Computed values

| Crystal | System | Functional | Remark | Result |
|---|---|---|---|---|
| a-HfO2 (6.7 OH/nm²) | reaction O-H* + HfCpCl3 → O-HfCl3* + CpH (HfCpCl3 = trichloro(cyclopentadienyl)hafnium), cell footprint 1.19 nm² | r²SCAN+rVV10 | one patch of a glass that a learned potential made | length of the new Hf-O bond in the product 1.86 Å |
| a-Ta2O5 (4.7 OH/nm²) | reaction HfCl4 → HfCl3* + Cl*, cell footprint 1.27 nm² | r²SCAN+rVV10 | one patch of a glass that a learned potential made; the slab has a lower form | length of the new Hf-O bond in the product 2.20 Å; length of the new Cl-Ta bond in the product 2.58 Å |
| hydroxylated wurtzite ZnO(0001) surface with a bridging OH density of 5.6 nm⁻² | reaction O-H* + HfCl4 → O-HfCl3* + HCl (first ligand exchange), cell cross-section 1.08 nm² parallel to the surface | r²SCAN+rVV10 | the polar slab has an unscreened field | length of the new Hf-O bond in the product 1.83 Å |
| W native oxide, modeled as a-WO3 with 4.1 OH/nm² | reaction O-H* + HfI4 → O-HfI3* + HI, cell footprint 1.46 nm² | r²SCAN+rVV10 | one patch of a glass that a learned potential made | length of the new Hf-O bond in the product 1.97 Å |
| α-cristobalite SiO2(101) terminated by 4.9 non-geminal single silanol groups per nm² | reaction O-H* + Hf(OEt)4 → O-Hf(OEt)3* + EtOH (first ligand exchange), cell cross-section 1.63 nm² parallel to the surface | r²SCAN+rVV10 | - | length of the new Hf-O bond in the product 1.98 Å |
| a-Al2O3 (7.2 OH/nm²) | reaction O-H* + Hf(MeCp)2Me2 → O-Hf(MeCp)Me2* + MeCpH (Hf(MeCp)2Me2 = dimethylbis(methylcyclopentadienyl)hafnium), cell footprint 2.22 nm² | r²SCAN+rVV10 | one patch of a glass that a learned potential made; the slab has a lower form | length of the new Hf-O bond in the product 1.88 Å |
| Cu2O(100) with bridging OH at an areal density of 5.6/nm², standing in for copper's native oxide | reaction O-H* + HfCp(OMe)3 → O-Hf(OMe)3* + CpH (HfCp(OMe)3 = (cyclopentadienyl)trimethoxohafnium), cell footprint 1.43 nm² | r²SCAN+rVV10 | - | length of the new Hf-O bond in the product 1.95 Å |